At the DFT-HSE06 level, In-site Ge neighboring O-site N in bixbyite indium sesquioxide (charge +1, spin 1/2, on the In site with 6 O at a mean 2.18 Å, about C1 symmetry, nucleus: In with 5 O at 2.13 to 2.32 Å and 1 N at 2.25 Å, 2.25 Å from the atom with the most spin) (remark: this charge is never the stable one; the isotropic part lacks core polarization) shows a smallest-magnitude principal value of the ¹¹⁵In hyperfine tensor of -143 MHz, an intermediate-magnitude principal value of the ¹¹⁵In hyperfine tensor of -145 MHz and an A(¹¹⁵In) principal value (largest in magnitude) of -155 MHz.

At the DFT-HSE06 level, Ga on Zn's site next to interstitial O in InGaZnO4 (P2/m) (Ga and Zn ordered in rows, charge 0, spin 1/2, about C1 symmetry, nucleus: In with 6 O at 2.15 to 2.23 Å, 3.49 Å from the atom with the most spin) (remark: this charge is never the stable one; the isotropic part lacks core polarization) shows a smallest-magnitude principal value of the ¹¹⁵In hyperfine tensor of 2.27 MHz, an intermediate-magnitude principal value of the ¹¹⁵In hyperfine tensor of 2.37 MHz and an A(¹¹⁵In) principal value (largest in magnitude) of 3.37 MHz.